Relaxed structures from a DFT study of H at the Σ5 (310)[001] symmetric tilt grain boundary in bcc W

They can include metastable forms and reference structures, such as a clean host or a free molecule. Learned potentials proposed many of the starting structures, and made any amorphous part.

A slab (HW130), relaxed in r2SCAN with the first 15 atoms held:
131
Lattice="7.9225 5.0106 0 -7.9225 5.0106 0 0 0 37.97" pbc="T T F"
W -0.352 1.51 18.25
W -5.105 6.521 18.25
W -1.937 6.521 18.25
W 1.232 6.521 18.25
W 4.401 6.521 18.25
W -6.332 4.482 19.484
W -3.163 4.482 19.484
W 0.006 4.482 19.484
W 3.174 4.482 19.484
W 6.343 4.482 19.484
W 0.369 1.511 20.71
W -4.384 6.522 20.71
W -1.216 6.522 20.71
W 1.953 6.522 20.71
W 5.122 6.522 20.71
H -5.041 5.75 5.283
W -0.322 5.433 6.498
W 2.882 5.438 6.502
W 6.084 5.433 6.498
W -6.539 5.458 6.451
W -3.542 5.457 6.451
W -1.888 3.555 7.312
W 1.289 3.561 7.306
W 4.469 3.561 7.307
W -0.277 8.565 7.311
W -5.043 3.523 7.352
W -0.282 1.52 8.277
W -5.042 6.53 8.304
W -1.881 6.532 8.277
W 1.286 6.513 8.28
W 4.475 6.513 8.279
W -6.629 4.506 9.316
W -3.452 4.505 9.316
W -0.29 4.504 9.32
W 2.882 4.502 9.325
W 6.054 4.504 9.32
W -1.87 2.496 10.309
W 1.295 2.498 10.312
W -3.453 7.509 10.312
W -0.288 7.506 10.309
W 2.882 7.507 10.309
W -0.292 0.504 11.309
W -5.044 5.514 11.313
W -1.874 5.515 11.309
W 1.295 5.514 11.308
W 4.462 5.514 11.308
W -3.462 3.514 12.309
W -0.295 3.513 12.311
W 2.875 3.515 12.312
W -1.877 8.524 12.312
W 1.291 8.524 12.309
W -1.871 1.507 13.317
W 1.297 1.507 13.317
W -3.457 6.517 13.317
W -0.288 6.518 13.317
W 2.882 6.518 13.318
W -5.04 4.516 14.318
W -1.872 4.517 14.317
W 1.297 4.516 14.317
W 4.467 4.516 14.317
W -0.286 9.528 14.317
W -3.461 2.518 15.304
W -0.291 2.519 15.305
W 2.877 2.518 15.304
W -1.876 7.529 15.304
W 1.293 7.529 15.304
W -6.628 5.505 16.317
W -3.459 5.505 16.317
W -0.29 5.506 16.317
W 2.878 5.506 16.317
W 6.047 5.505 16.317
W -5.039 3.518 17.337
W -1.87 3.518 17.337
W 1.299 3.518 17.337
W 4.468 3.518 17.337
W -0.285 8.529 17.337
W -4.456 3.519 21.631
W -1.287 3.519 21.631
W 1.882 3.519 21.632
W 5.051 3.519 21.631
W 0.298 8.53 21.631
W -6.036 5.506 22.65
W -2.867 5.506 22.65
W 0.302 5.506 22.65
W 3.471 5.506 22.65
W 6.64 5.506 22.65
W -2.866 2.517 23.659
W 0.303 2.517 23.659
W 3.472 2.517 23.659
W -1.282 7.527 23.659
W 1.887 7.527 23.659
W -4.453 4.513 24.65
W -1.284 4.513 24.65
W 1.885 4.513 24.65
W 5.053 4.513 24.65
W 0.3 9.524 24.65
W -1.285 1.505 25.647
W 1.884 1.506 25.647
W -2.87 6.516 25.647
W 0.299 6.516 25.647
W 3.468 6.516 25.647
W -2.866 3.507 26.656
W 0.303 3.507 26.656
W 3.472 3.508 26.656
W -1.281 8.518 26.656
W 1.887 8.518 26.656
W 0.303 0.49 27.658
W -4.45 5.501 27.658
W -1.281 5.501 27.658
W 1.888 5.501 27.658
W 5.057 5.501 27.658
W -1.282 2.498 28.642
W 1.887 2.498 28.642
W -2.867 7.508 28.642
W 0.302 7.508 28.642
W 3.471 7.508 28.642
W -6.039 4.52 29.683
W -2.87 4.52 29.683
W 0.299 4.52 29.683
W 3.468 4.52 29.683
W 6.637 4.52 29.683
W 0.298 1.551 30.657
W -4.455 6.561 30.657
W -1.286 6.561 30.657
W 1.883 6.561 30.657
W 5.051 6.561 30.657
W -4.451 3.435 31.467
W -1.282 3.435 31.467
W 1.887 3.435 31.467
W 5.056 3.435 31.467
W 0.303 8.446 31.467

A slab (HW130), relaxed in r2SCAN with the first 15 atoms held:
131
Lattice="7.9225 5.0106 0 -7.9225 5.0106 0 0 0 37.97" pbc="T T F"
W -0.352 1.51 18.25
W -5.105 6.521 18.25
W -1.937 6.521 18.25
W 1.232 6.521 18.25
W 4.401 6.521 18.25
W -6.332 4.482 19.484
W -3.163 4.482 19.484
W 0.006 4.482 19.484
W 3.174 4.482 19.484
W 6.343 4.482 19.484
W 0.369 1.511 20.71
W -4.384 6.522 20.71
W -1.216 6.522 20.71
W 1.953 6.522 20.71
W 5.122 6.522 20.71
H 1.296 2.314 5.722
W -3.443 5.436 6.501
W -0.313 5.444 6.498
W 2.903 5.444 6.498
W 6.033 5.434 6.501
W -6.628 5.573 6.513
W 1.293 3.503 7.167
W -5.045 3.559 7.306
W -1.882 3.554 7.325
W 4.467 3.553 7.325
W -0.293 8.569 7.306
W -0.309 1.51 8.309
W -5.025 6.52 8.309
W -1.873 6.522 8.289
W 1.294 6.514 8.273
W 4.461 6.523 8.289
W -6.627 4.502 9.312
W -3.455 4.494 9.327
W -0.289 4.499 9.315
W 2.881 4.499 9.315
W 6.046 4.494 9.327
W -1.881 2.492 10.318
W 1.296 2.505 10.29
W -3.45 7.502 10.319
W -0.285 7.501 10.305
W 2.876 7.501 10.305
W -0.291 0.499 11.312
W -5.047 5.51 11.312
W -1.875 5.508 11.31
W 1.292 5.507 11.304
W 4.46 5.508 11.31
W -3.466 3.509 12.313
W -0.295 3.509 12.312
W 2.874 3.509 12.312
W -1.878 8.52 12.313
W 1.289 8.52 12.309
W -1.872 1.503 13.32
W 1.295 1.506 13.311
W -3.459 6.513 13.32
W -0.288 6.513 13.315
W 2.879 6.513 13.315
W -5.042 4.513 14.318
W -1.872 4.514 14.316
W 1.297 4.513 14.318
W 4.466 4.513 14.316
W -0.287 9.524 14.319
W -3.462 2.515 15.305
W -0.292 2.516 15.304
W 2.876 2.516 15.305
W -1.877 7.526 15.305
W 1.292 7.526 15.303
W -6.629 5.504 16.316
W -3.46 5.503 16.318
W -0.291 5.504 16.316
W 2.878 5.504 16.316
W 6.046 5.503 16.317
W -5.04 3.517 17.337
W -1.87 3.517 17.336
W 1.299 3.517 17.338
W 4.467 3.517 17.336
W -0.286 8.528 17.337
W -4.455 3.518 21.631
W -1.286 3.518 21.631
W 1.883 3.518 21.631
W 5.052 3.518 21.631
W 0.298 8.529 21.631
W -6.036 5.504 22.65
W -2.867 5.504 22.65
W 0.302 5.504 22.65
W 3.471 5.504 22.65
W 6.64 5.504 22.65
W -2.866 2.515 23.659
W 0.303 2.515 23.659
W 3.472 2.515 23.659
W -1.281 7.526 23.659
W 1.888 7.526 23.659
W -4.453 4.511 24.65
W -1.284 4.511 24.65
W 1.885 4.511 24.65
W 5.054 4.511 24.65
W 0.301 9.522 24.65
W -1.285 1.503 25.647
W 1.884 1.503 25.647
W -2.869 6.513 25.647
W 0.3 6.513 25.647
W 3.469 6.513 25.647
W -2.865 3.504 26.656
W 0.304 3.504 26.656
W 3.473 3.504 26.656
W -1.281 8.515 26.656
W 1.888 8.515 26.656
W 0.304 0.487 27.658
W -4.449 5.497 27.658
W -1.28 5.497 27.658
W 1.889 5.497 27.658
W 5.058 5.497 27.658
W -1.281 2.494 28.642
W 1.888 2.494 28.642
W -2.866 7.504 28.642
W 0.303 7.505 28.642
W 3.472 7.504 28.642
W -6.038 4.516 29.683
W -2.869 4.516 29.683
W 0.3 4.516 29.683
W 3.469 4.516 29.683
W 6.638 4.516 29.683
W 0.299 1.546 30.657
W -4.454 6.557 30.657
W -1.285 6.557 30.657
W 1.884 6.557 30.657
W 5.052 6.557 30.657
W -4.45 3.43 31.467
W -1.281 3.43 31.467
W 1.888 3.43 31.467
W 5.057 3.43 31.467
W 0.303 8.441 31.467

A slab (HW130), relaxed in r2SCAN with the first 15 atoms held:
131
Lattice="7.9225 5.0106 0 -7.9225 5.0106 0 0 0 37.97" pbc="T T F"
W -0.352 1.51 18.25
W -5.105 6.521 18.25
W -1.937 6.521 18.25
W 1.232 6.521 18.25
W 4.401 6.521 18.25
W -6.332 4.482 19.484
W -3.163 4.482 19.484
W 0.006 4.482 19.484
W 3.174 4.482 19.484
W 6.343 4.482 19.484
W 0.369 1.511 20.71
W -4.384 6.522 20.71
W -1.216 6.522 20.71
W 1.953 6.522 20.71
W 5.122 6.522 20.71
W -6.621 5.451 6.495
W -3.452 5.451 6.495
W -0.283 5.451 6.495
W 2.886 5.451 6.495
W 6.055 5.451 6.495
W -5.039 3.566 7.308
W -1.87 3.566 7.308
W 1.299 3.567 7.308
W 4.468 3.566 7.308
W -0.286 8.577 7.308
W -0.284 1.525 8.28
W -5.038 6.536 8.28
W -1.869 6.536 8.281
W 1.3 6.536 8.281
W 4.469 6.536 8.28
W -6.621 4.513 9.32
W -3.452 4.513 9.32
W -0.283 4.513 9.32
W 2.886 4.514 9.32
W 6.055 4.513 9.32
W -1.868 2.504 10.306
W 1.301 2.504 10.306
W -3.452 7.515 10.306
W -0.283 7.515 10.306
W 2.886 7.515 10.306
W -0.287 0.51 11.309
W -5.041 5.521 11.309
W -1.872 5.521 11.309
W 1.297 5.521 11.309
W 4.466 5.521 11.309
W -3.459 3.52 12.31
W -0.29 3.52 12.31
W 2.879 3.52 12.31
W -1.875 8.53 12.31
W 1.294 8.53 12.31
W -1.869 1.513 13.316
W 1.3 1.513 13.316
W -3.454 6.523 13.316
W -0.285 6.524 13.316
W 2.884 6.524 13.316
W -5.038 4.521 14.316
W -1.869 4.521 14.316
W 1.3 4.521 14.316
W 4.469 4.521 14.316
W -0.284 9.532 14.316
W -3.459 2.522 15.304
W -0.29 2.522 15.304
W 2.879 2.522 15.304
W -1.874 7.533 15.304
W 1.295 7.533 15.304
W -6.627 5.508 16.316
W -3.458 5.508 16.316
W -0.289 5.508 16.316
W 2.88 5.508 16.316
W 6.049 5.508 16.316
W -5.038 3.52 17.336
W -1.869 3.52 17.337
W 1.301 3.52 17.336
W 4.469 3.52 17.336
W -0.284 8.53 17.337
W -4.457 3.52 21.631
W -1.287 3.52 21.631
W 1.882 3.52 21.631
W 5.05 3.52 21.631
W 0.297 8.53 21.631
W 0.302 5.507 22.65
W 6.639 5.507 22.65
W -6.037 5.508 22.65
W -2.868 5.507 22.651
W 3.47 5.508 22.65
W -2.867 2.52 23.659
W 0.302 2.519 23.659
W 3.471 2.519 23.659
W -1.283 7.53 23.659
W 1.886 7.53 23.659
W -1.285 4.517 24.649
W 0.299 9.527 24.649
W -4.455 4.517 24.651
W 1.884 4.517 24.651
W 5.052 4.517 24.651
W -1.286 1.511 25.645
W 1.883 1.51 25.65
W -2.872 6.521 25.65
W 0.298 6.522 25.645
W 3.467 6.521 25.649
W -2.868 3.513 26.656
W 0.303 3.513 26.656
W 3.471 3.513 26.658
W -1.284 8.524 26.656
W 1.887 8.524 26.656
W 0.304 0.497 27.654
W -4.452 5.512 27.669
W -1.284 5.508 27.654
W 1.889 5.507 27.66
W 5.053 5.507 27.66
W -1.283 2.503 28.638
W 1.887 2.504 28.65
W -2.87 7.515 28.649
W 0.3 7.514 28.638
W 3.469 7.514 28.644
W -6.039 4.522 29.683
W -2.874 4.521 29.683
W 0.293 4.534 29.669
W 3.466 4.528 29.691
W 6.64 4.533 29.67
W 0.296 1.547 30.652
W -4.457 6.555 30.678
W -1.287 6.557 30.652
W 1.882 6.567 30.663
W 5.048 6.567 30.663
W -4.453 3.438 31.474
W 1.843 3.424 31.485
W 5.097 3.427 31.484
W -1.258 3.452 31.456
W 0.275 8.462 31.456
H 3.468 2.627 32.363

A slab (HW129), relaxed in r2SCAN with the first 15 atoms held:
130
Lattice="7.9225 5.0106 0 -7.9225 5.0106 0 0 0 37.97" pbc="T T F"
W -0.352 1.51 18.25
W -5.105 6.521 18.25
W -1.937 6.521 18.25
W 1.232 6.521 18.25
W 4.401 6.521 18.25
W -6.332 4.482 19.484
W -3.163 4.482 19.484
W 0.006 4.482 19.484
W 3.174 4.482 19.484
W 6.343 4.482 19.484
W 0.369 1.511 20.71
W -4.384 6.522 20.71
W -1.216 6.522 20.71
W 1.953 6.522 20.71
W 5.122 6.522 20.71
W -6.627 5.442 6.496
W -3.458 5.442 6.496
W -0.289 5.442 6.496
W 2.88 5.442 6.496
W 6.049 5.442 6.496
W -5.045 3.557 7.309
W -1.876 3.557 7.309
W 1.293 3.557 7.309
W 4.462 3.557 7.309
W -0.292 8.568 7.309
W -0.29 1.516 8.281
W -5.043 6.527 8.281
W -1.874 6.527 8.281
W 1.294 6.527 8.281
W 4.463 6.527 8.281
W -6.626 4.504 9.321
W -3.457 4.504 9.32
W -0.288 4.504 9.321
W 2.881 4.504 9.321
W 6.05 4.504 9.321
W -1.873 2.496 10.307
W 1.296 2.496 10.307
W -3.457 7.506 10.307
W -0.288 7.506 10.307
W 2.881 7.506 10.307
W -0.292 0.502 11.31
W -5.045 5.513 11.31
W -1.876 5.513 11.31
W 1.293 5.512 11.31
W 4.462 5.512 11.31
W -3.464 3.512 12.31
W -0.295 3.512 12.31
W 2.874 3.512 12.31
W -1.879 8.523 12.31
W 1.29 8.523 12.31
W -1.873 1.507 13.316
W 1.296 1.507 13.316
W -3.458 6.517 13.316
W -0.288 6.517 13.316
W 2.881 6.517 13.316
W -5.041 4.516 14.317
W -1.872 4.516 14.317
W 1.297 4.516 14.317
W 4.466 4.516 14.317
W -0.288 9.527 14.317
W -3.461 2.518 15.304
W -0.292 2.518 15.304
W 2.877 2.518 15.304
W -1.877 7.528 15.304
W 1.292 7.528 15.304
W -6.629 5.505 16.316
W -3.46 5.505 16.316
W -0.291 5.505 16.316
W 2.878 5.505 16.317
W 6.047 5.505 16.316
W -5.04 3.518 17.336
W -1.871 3.518 17.336
W 1.299 3.518 17.337
W 4.468 3.518 17.337
W -0.286 8.528 17.336
W -4.455 3.52 21.631
W -1.286 3.52 21.63
W 1.884 3.52 21.633
W 5.052 3.519 21.63
W 0.298 8.531 21.634
W -6.036 5.506 22.649
W 0.302 5.505 22.648
W 6.641 5.506 22.65
W -2.867 5.508 22.651
W 3.472 5.507 22.651
W -2.866 2.517 23.659
W 0.302 2.518 23.659
W 3.47 2.517 23.66
W -1.281 7.526 23.662
W 1.889 7.529 23.658
W -4.454 4.512 24.647
W -1.285 4.511 24.645
W 5.054 4.515 24.648
W 1.883 4.518 24.652
W 0.301 9.527 24.653
W -1.287 1.505 25.648
W 1.883 1.509 25.642
W 0.302 6.519 25.644
W 3.473 6.518 25.65
W -2.867 6.518 25.657
W -2.864 3.511 26.657
W 0.305 3.512 26.658
W 3.48 3.505 26.651
W -1.285 8.516 26.654
W 1.886 8.519 26.654
W -4.451 5.506 27.635
W -1.285 5.51 27.632
W 0.296 0.487 27.66
W 1.897 5.501 27.657
W 5.056 5.495 27.666
W -1.286 2.5 28.637
W 1.888 2.497 28.636
W 0.298 7.497 28.644
W 3.477 7.521 28.633
W -2.865 7.523 28.689
W -6.019 4.55 29.673
W -2.855 4.54 29.705
W 0.31 4.525 29.694
W 3.47 4.518 29.672
W 6.638 4.506 29.683
W 0.275 1.53 30.648
W -4.558 6.581 30.56
W -1.185 6.565 30.604
W 1.928 6.571 30.624
W 5.055 6.571 30.638
W -1.307 3.389 31.481
W -4.417 3.46 31.458
W 1.836 3.499 31.458
W 0.297 8.481 31.484
H -0.912 7.297 32.336
